DFT results

Q: What does r²SCAN give for nickel segregated at the Mo(110)∥TiN(001) coincidence interface (most stable site, one solute atom per 0.84 nm², matched at 12:10 surface cells, rotated by 26.2°, TiN strained by -1.9% and -4.1%) (remark: an idealized interface, with no sites tried inside the TiN)?
A: The shortest Ni-Mo distance from the solute is 2.42 Å, the shortest Ni-Ti distance from the solute is 2.55 Å, the Bader charge of the Ni solute is -0.99 e, the Hirshfeld magnetic moment of the Ni solute is 0.00 μB and the Voronoi volume of the Ni solute is 13.0 Å³.